First-principles data

| Formula | Space group | System | measured | Functional | Result |
|---|---|---|---|---|---|
| rutile NbO2 | P4_2/mnm | - | formation enthalpy -797 kJ/mol (rutile type) | PBEsol | ΔEf -2.65 eV atom⁻¹ |
| tetragonal STl | I4/mcm | - | bulk modulus 29 GPa (TlSe type (STl I), polycrystal, 298 K, high-pressure X-ray diffraction) | LDA | bulk elastic modulus 37 GPa |
| GeSi2C2Sn | P3m1 | - | - | PET-OMAD-S (machine-learned potential) | lowest ω_opt(Γ) (< 0 if imaginary) 78.93 cm⁻¹ |
| ordered Cd0.5Zn0.5Te | P3m1 | biaxial ε∥ = +1%, (0001) plane | - | RPBE | theoretical smallest direct gap 0.895 eV |
| CdGaInSe4 | I-4 | -4.5% biaxial strain in (110), no Poisson relaxation | - | PBEsol | electron effective mass 0.09 m0 |
| cubic CaO3Ti | Pm-3m | Pm-3m starting model | CaO3Ti (orthorhombic perovskite, Pnma): smallest direct gap 3.5 eV (Gamma-Gamma, approximate) | PBEsol | theoretical smallest direct gap 2.254 eV |
| NbO4Ru | Cmmm | - | - | PBEsol | total magnetic moment per atom 0.05 Bohr magnetons per atom |
| Hf2ZrTiN4 | Cmmm | +1.8% shear strain between [001] and [010] | - | PBEsol | average nearest-neighbor distance 2.197 Å; shortest Hf–neighbor distance in the first coordination shell 2.222 Å; longest Hf bond length in the first coordination shell 2.225 Å |